Cs₂TcO₃F₃ [No. 186]
functional: r²SCAN
self-trapping energy of the hole polaron: 1.23 eV
self-trapped hole level depth: 2.87 eV

orthorhombic calcium hafnate [No. 62]
functional: r²SCAN
self-trapping energy of the hole polaron: 0.66 eV
self-trapped hole level depth: 1.89 eV

Sm(SeO₄)(OH) [No. 2]
functional: r2SCAN+rVV10
self-trapping energy of the hole polaron: 1.16 eV
self-trapped hole level depth: 2.54 eV

CaLaAlO₄ [No. 107]
functional: r²SCAN
self-trapping energy of the hole polaron: 0.27 eV
self-trapped hole level depth: 1.45 eV

MgGaSiN₃ [No. 4]
functional: r²SCAN
self-trapping energy of the hole polaron: 0.34 eV
self-trapped hole level depth: 1.00 eV

LiNbO3-type zinc metatitanate
functional: r²SCAN
self-trapping energy of the hole polaron: 0.26 eV
self-trapped hole level depth: 0.83 eV

ordered Ge₀.₅Si₀.₅O₂ [No. 15]
functional: r²SCAN
self-trapping energy of the hole polaron: 0.70 eV
self-trapped hole level depth: 2.09 eV

Zn₃BeSe₄ [No. 215]
functional: r²SCAN
remark: no self-trapped carrier was found
self-trapping energy of the hole polaron: 0.00 eV

magnesium cyanamide [No. 166]
functional: r²SCAN
self-trapping energy of the hole polaron: 0.18 eV
self-trapped hole level depth: 1.34 eV

Na₃Zn₄InF₁₂ [No. 146]
functional: r2SCAN+rVV10
self-trapping energy of the hole polaron: 1.62 eV
self-trapped hole level depth: 3.19 eV

Sr₂Si₃O₈ [No. 2]
functional: r²SCAN
self-trapping energy of the hole polaron: 1.13 eV
self-trapped hole level depth: 2.84 eV
depth of the small hole polaron state localised on oxygen: 2.84 eV

ZnBeO₂ [No. 26]
functional: r²SCAN
self-trapping energy of the hole polaron: 0.21 eV
self-trapped hole level depth: 0.83 eV

CaAlBO₄ [No. 82]
functional: r²SCAN
self-trapping energy of the hole polaron: 1.41 eV
self-trapped hole level depth: 3.12 eV
depth of the small hole polaron state localised on oxygen: 3.12 eV

wurtsalt ZnZrN₂ [No. 156]
functional: r²SCAN
remark: no self-trapped carrier was found
self-trapping energy of the hole polaron: 0.00 eV

ordered Mg₀.₅Zn₀.₅S [No. 122]
functional: r²SCAN
remark: no self-trapped carrier was found
self-trapping energy of the hole polaron: 0.00 eV

Ge11Si5O32 [Cmmm]
functional: r²SCAN
self-trapping energy of the hole polaron: 0.06 eV
self-trapped hole level depth: 0.49 eV

BiTa₃O₉ [No. 11]
functional: r²SCAN
self-trapping energy of the hole polaron: 0.65 eV
self-trapped hole level depth: 2.01 eV

Nb4XeF22 [P1]
functional: r2SCAN+rVV10
self-trapping energy of the hole polaron: 1.46 eV
self-trapped hole level depth: 3.76 eV

SmAcO₂I₂ [No. 51]
functional: r2SCAN+rVV10
self-trapping energy of the hole polaron: 0.27 eV
self-trapped hole level depth: 1.12 eV

Na₆(BO₄)(BO₃) [No. 2]
functional: r²SCAN
self-trapping energy of the hole polaron: 1.25 eV
self-trapped hole level depth: 3.04 eV

yttrium(III) sulfide [No. 167]
functional: r²SCAN
self-trapping energy of the hole polaron: 0.06 eV
self-trapped hole level depth: 0.48 eV

SrLaAlGeO₆ [No. 216]
functional: r²SCAN
self-trapping energy of the hole polaron: 0.29 eV
self-trapped hole level depth: 0.96 eV

Sr₁₀(O₂)(PO₄)₆ [No. 147]
functional: r²SCAN
self-trapping energy of the hole polaron: 1.59 eV
self-trapped hole level depth: 3.11 eV

Na₁₆Li₄H₂(CH₃)(CN₂)₈(NH₂) [No. 1]
functional: r2SCAN+rVV10
self-trapping energy of the hole polaron: 1.63 eV
self-trapped hole level depth: 3.26 eV

calcium pyrotantalate [No. 4]
functional: r²SCAN
self-trapping energy of the hole polaron: 1.02 eV
self-trapped hole level depth: 2.55 eV

BiMg₂VO₆ [No. 63]
functional: r2SCAN+rVV10
self-trapping energy of the hole polaron: 0.42 eV
self-trapped hole level depth: 1.98 eV

wurtzite ZnTe [P63mc]
functional: r2SCAN+rVV10
remark: no self-trapped carrier was found
self-trapping energy of the hole polaron: 0.00 eV

Rb₂MgHfO₂F₄ [No. 123]
functional: r²SCAN
self-trapping energy of the hole polaron: 0.56 eV
self-trapped hole level depth: 1.67 eV

Cs₂LiAlTe₂Br₂ [No. 13]
functional: r2SCAN+rVV10
self-trapping energy of the hole polaron: 0.07 eV
self-trapped hole level depth: 0.63 eV

Ba₈O(O₂)₇ [No. 107]
functional: r²SCAN
self-trapping energy of the hole polaron: 1.16 eV
self-trapped hole level depth: 2.57 eV
depth of the small hole polaron state localised on oxygen: 2.57 eV

lithium nitrate [No. 167]
functional: r²SCAN
self-trapping energy of the hole polaron: 0.96 eV
self-trapped hole level depth: 2.07 eV

pseudowollastonite-type barium germanate
functional: r²SCAN
self-trapping energy of the hole polaron: 0.85 eV
self-trapped hole level depth: 2.07 eV